When Sr5Mg4Al (P4/mmm) is calculated with r2SCAN, the shortest Sr–Al bond length is 3.46 angstrom and the shortest Sr–Mg bond length is 3.62 angstrom.